formula; space group; case; functional; remark; result
Ca-Zr co-doped wurtzite GaN with 8.33% Ca and 8.33% Zr on the cation sites; -; fully relaxed Ga₄₀Ca₄Zr₄N₄₈ supercell, one special quasi-random structure; r2SCAN+rVV10; -; "mean Bader charge of Ga 1.65 e; mean Bader charge of Ca 1.46 e; mean Bader charge of Zr 2.31 e; mean Bader charge of N -1.68 e"
rhodium (Rh); Fm-3m; unsupported (100) film with a thickness of 0.76 nm, made, number of atomic layers N = 4; PBEsol on rescaled r2SCAN geometries; not checked against measurements; "excess energy over the bulk crystal (0 K) 0.642 eV/atom; excess energy per nominal surface area (0 K) 2.88 J/m²"
H⁻ + IO⁺ ion-pair channel of gas-phase HOI under electron impact; -; -; B2GP-PLYP-D3(BJ)//ωB97X-D3(BJ); not checked against measurements; thermochemical threshold energy at 0 K 13.17 eV
bare Ru(0001); -; "reaction [C5H7O2]* + MoCl5 → Cl* + [C5H7O2]MoCl4* at a full inhibitor layer of acetylacetone (enol) (bound by Hacac → C5H7O2* + ½ H2; 2.5 per nm²), 1.57 nm² cell, gas at 10 Pa"; transition-state theory on rev-vdW-DF2//r2SCAN+rVV10; "not checked against measurements; from a constrained structure, not a true saddle; the top may be a constrained point on the way into the layer; with estimated vibrations"; log10 of the reverse rate constant in s⁻¹ (400 °C) 4.4
Hf(MeCp)2Me(OMe) adsorbed on hydroxylated α-Al2O3(0001), with 15.3 bridging OH per nm²; -; molecularly adsorbed at 0.73 per nm²; ωB97M-V//r2SCAN+rVV10; not checked against measurements; adsorption energy (negative if bound) -1.15 eV
clean GaN(000-1)-2×2 with Ga adatoms; -; "reaction CH4(g) → CH3* + H* (dissociative adsorption; CH3 goes to the Ga adatom and H to the N rest atom) at an adatom and the nearest rest atom (bare Ga and bare N), 1.05 nm² cell"; r2SCAN+rVV10; -; "length of the new C-Ga bond in the product 1.94 Å; length of the new H-N bond in the product 1.02 Å"
Cu₂O(100) with 5.6×10¹⁴ cm⁻² bridging OH (copper native oxide model); -; reaction O-H* + Si(nPr)(OMe)3 → O-Si(nPr)(OMe)2* + MeOH (Si(nPr)(OMe)3 = trimethoxy(propyl)silane), 10 Pa gas pressure, 1.43 nm² cell; transition-state theory on rev-vdW-DF2//r2SCAN+rVV10; this method missed its lab check on sticking probabilities; "log10 of the net rate per site in s⁻¹, ignoring competing reactions (150 °C) -7.2; log10 of the net rate per site in s⁻¹, ignoring competing reactions (250 °C) -6.7; log10 of the net rate per site in s⁻¹, ignoring competing reactions (350 °C) -6.4; log10 of the net rate per site in s⁻¹, ignoring competing reactions (450 °C) -6.1"
one absorbed water molecule (undissociated or split into a hydroxyl pair) in an amorphous oxide with cation ratio In:Ga:Zn = 4:1:1; -; charge 0, as two hydroxyls, with O bonded to Ga at 1.86 Å, In at 2.19 Å, and O bonded to Zn at 2.10 Å, In at 2.25 Å, In at 2.27 Å; r²SCAN; a learned potential made the glass; "highest harmonic wavenumber of the defect's atoms, with the host held 3390 cm-1; mean Bader charge of that O -1.29 e"
clean (111) surface of copper; -; "reaction [CH3O3S]* + Hf(NMe2)4 → NMe2* + [CH3O3S]Hf(NMe2)3* (Hf(NMe2)4 = tetrakis(dimethylamido)hafnium) at a full inhibitor layer of methanesulfonic acid (bound by MeSO3H → CH3SO3* + ½ H2; 5.4 per nm²), 10 Pa gas pressure, 1.48 nm² cell"; transition-state theory on r2SCAN+rVV10; "not checked against measurements; a lower path may exist; a surface atom is drawn up, over an unknown barrier; includes a rearrangement of the surface; no saddle was found; the product can fall back, so it assumes a further step that takes 1 s; the products lie above the transition state; the reference layer relaxed to a lower form; with estimated vibrations"; "log10 of the net rate per site in s⁻¹, ignoring competing reactions (150 °C) -17.2; log10 of the net rate per site in s⁻¹, ignoring competing reactions (250 °C) -17.4; log10 of the net rate per site in s⁻¹, ignoring competing reactions (350 °C) -17.6"
gaseous SiMe3(OCH2CF3); -; name: trimethyl(2,2,2-trifluoroethoxy)silane; ωB97X-D3(BJ); -; "Si-C distance (center to ligand) 1.862 Å; Si-O distance 1.673 Å; smallest C-Si-C angle 110 degrees; largest C-Si-C angle 111 degrees; smallest C-Si-O angle 105 degrees; largest C-Si-O angle 110 degrees"
Cl/Si(001)-(2×1); -; neutral Ge atom on Si's site, 2.36 nm² supercell; r2SCAN+rVV10; this method missed its lab check; "segregation energy from the ninth atomic layer to the top atomic layer (negative if favourable) 0.32 eV; segregation energy from the ninth atomic layer to the second atomic layer (negative if favourable) -0.03 eV; segregation energy from the ninth atomic layer to the third atomic layer (between the dimer rows) (negative if favourable) -0.02 eV; segregation energy from the ninth atomic layer to the third atomic layer (under a dimer row) (negative if favourable) 0.02 eV; segregation energy from the ninth atomic layer to the fourth atomic layer (between the dimer rows) (negative if favourable) -0.03 eV; segregation energy from the ninth atomic layer to the fourth atomic layer (under a dimer row) (negative if favourable) 0.03 eV"
gaseous InMe(nBu); -; name: butyl(methyl)indium; binary-encounter-Bethe (BEB) theory on Hartree-Fock orbitals with an ωB97M-V threshold; not checked against measurements; "total electron-impact ionization cross section at 8 eV 0.339 Å²; total electron-impact ionization cross section at 10 eV 0.910 Å²; total electron-impact ionization cross section at 12 eV 1.60 Å²; total electron-impact ionization cross section at 15 eV 3.29 Å²; total electron-impact ionization cross section at 20 eV 7.21 Å²; total electron-impact ionization cross section at 30 eV 12.7 Å²"
underdense amorphous InGaZnO₄ of density 5.24 g/cm³; -; "Zn atom (neighbours O at 1.90, 1.98 and 2.06 Å; H at 1.62 Å; nearest metal Zn at 2.77 Å; 1.62 Å from the defect) at an O vacancy holding two H (charge 0; as two H on metals; the missing O was bonded to 2 In and 2 Zn; nearest metals In at 1.9 Å, In at 2.2 Å, Zn at 2.3 Å, Zn at 2.3 Å and Ga at 3.4 Å)"; r2SCAN ΔSCF; "not checked against measurements; a learned potential made the glass"; core-level Zn 2p binding-energy shift (relative to its element's mean in the defect-free film) -0.04 eV
wurtzite GaN with 8.33% In on the cation sublattice; -; (0001) film, ε_xx = ε_yy = +3%, single SQS cell (Ga₄₄In₄N₄₈); r2SCAN+rVV10; not checked against measurements; "lattice constant a 3.303 Å; lattice constant c 5.136 Å"
AlH₃Cl* → AlH₃* + Cl* on the Al-terminated RuAl(100) surface; -; -; harmonic transition-state theory on RPBE//rev-vdW-DF2; -; "log10 of the forward rate constant in s⁻¹ (200 °C) 6.8; log10 of the forward rate constant in s⁻¹ (300 °C) 7.9; log10 of the forward rate constant in s⁻¹ (400 °C) 8.7; log10 of the backward rate constant in s⁻¹ (300 °C, per site at unit coverages) 9.2"
amorphous In-Ga-Zn-O (In:Ga:Zn = 2:1:1); -; "Zn atom (bonded to 4 O; 3.41 Å from the defect) at interstitial H (charge -1; as a hydroxyl; nearest metals Ga at 2.3 Å, Ga at 2.4 Å, Zn at 2.6 Å, Zn at 2.6 Å and Zn at 2.6 Å)"; r²SCAN; "not checked against measurements; a learned potential made the glass; it may ionize in a larger cell; metals trap two of the electrons, and in HSE06 such forms are almost never as stable as charge +1; without the cell's charged background, about 0.2 eV higher per unit of positive charge; with the core hole its sign may differ"; "initial-state Zn 1s binding-energy shift (relative to its element's mean in the defect-free film) -0.29 eV; initial-state Zn 1s binding-energy shift (relative to the same atom without the defect) 0.17 eV"
the gas-phase reaction Si(CH3)3(NHSi(CH3)3) + Si(OH)(NH2)3 → Si(CH3)3(OSi(NH2)3) + Si(CH3)3(NH2); -; "second reactant: a molecular model of a silanol on nitride; surface modeled: silicon nitride"; ωB97M-V//ωB97X-D3(BJ); not checked against measurements; "reaction enthalpy at 298 K -54.2 kJ/mol; Gibbs energy of reaction at 100 °C and 1 bar -56.2 kJ/mol; Gibbs energy of reaction at 200 °C and 1 bar -56.5 kJ/mol; Gibbs energy of reaction at 300 °C and 1 bar -56.7 kJ/mol; Gibbs energy of reaction at 400 °C and 1 bar -56.8 kJ/mol"
Si-O cleavage by HF(aq) in Si(SiH₃)₃-OH (cluster model of Si); -; 3 added explicit waters, c(etchant) = 1 mol/L, along the associative path; ωB97M-V/C-PCM//B3LYP-D4; this method missed its lab check; "Gibbs energy of the reactant complex relative to the separated reactants (25 °C) 21.3 kJ/mol; Gibbs energy of the first transition state relative to the separated reactants (Si-F forms and 2 H transfers, 25 °C) 79.8 kJ/mol; Gibbs energy of the intermediate relative to the separated reactants (adduct, 25 °C) 74.1 kJ/mol; Gibbs energy of the product complex relative to the separated reactants (25 °C) 9.2 kJ/mol"
OH-terminated α-cristobalite SiO₂(101) with 4.9 OH nm⁻² as single silanols; -; "reaction O-SiI3* + H → O-SiI2* + HI (ligand's removal by a hydrogen atom; following O-H* + SiI4 → O-SiI3* + HI; the grafted Si is bonded to one O of the surface), cell area 1.63 nm²"; RPBE//r2SCAN+rVV10; "not checked against measurements; no saddle was found"; overall barrier (largest rise from any state to a later one, desorption included) 0.00 eV
cubic calcium fluoride; -; V_Ca–Fᵢ center, charge -1, atom: F with 1 F at 1.43 Å and 3 Ca at 2.73 to 2.74 Å, bonded to the defect's own F; r2SCAN ΔSCF; such values missed their lab check, which had only other elements; initial-state part of the F 1s shift (relative to the perfect crystal) 4.66 eV
MFM capacitor at V = 0 (film: Pca21 Hf₀.₅Zr₀.₅O₂ (001), both electrodes: Mo (110)); -; 8 cation planes thick, ordered alloy, bcc Mo strained to fit the film, abrupt single-domain model, polarization counted from cubic fluorite, polarized from bottom to top, with one O vacancy between cation planes 3 and 4 from the bottom, on a site that is threefold in the bulk, one per 79 Å², neutral cell; PBEsol on r2SCAN+rVV10 geometries; "not checked against measurements; the defect is spread over several sites; includes a change in the film far from the defect"; vacancy formation energy (relative to O2 at 0 K, uncorrected) 5.79 eV
CH₃C(CH₂)NH₂ adsorbed on the Si-terminated NiSi₂(111) surface; -; -; r2SCAN+rVV10//rev-vdW-DF2; the same calculation in rev-vdW-DF2 missed its lab check on binding energies; "harmonic free energy of adsorption at 10 Pa (200 °C) -0.03 eV; harmonic free energy of adsorption at 10 Pa (300 °C) 0.23 eV; harmonic free energy of adsorption at 10 Pa (400 °C) 0.48 eV"
gas-phase dissociation SbH2(NHMe)⁺ → SbH2 + NHMe⁺ (rearranged); -; -; ωB97M-V//ωB97X-D3(BJ); not checked against measurements; dissociation energy at 0 K 0.14 eV
β-Si₃N₄(0001) with surface densities of 6.0 nm⁻² for NH₂ and 6.0 nm⁻² for NH; -; "band of the twist of NH2 bonded to two Si (mixed with the Mo-N stretch of N bonded to Mo and Si; Si-N stretch of N bonded to Mo and Si; the lower in wavenumber of 2 such; one mode per cell) at the reacting site after the step N-H* + MoF6 → N-MoF5* + HF, 1.5 nm² surface cell"; GGA-PBEsol; "not checked against measurements; the product may have lower forms"; infrared intensity (per cell, field normal to the surface) 210 km/mol